Simulation summary

Q: What does r²SCAN-D4/SMD//B3LYP-D4 give for the aqueous cleavage of the Si-O bond of Si(OSiH3)(OH)F-OSiH3 (a cluster model of SiO2) by H2PO4⁻ (3 further explicit waters, etchant at 1 mol/L, associative path) (remark: this method missed its lab check; the change with temperature is unreliable)?
A: The common logarithm of the transition-state theory (TST) rate per bond per second in 1 molar etchant at 80 °C is 6.8 and the common logarithm of the transition-state theory (TST) rate per bond per second in 1 molar etchant at 160 °C is 5.9.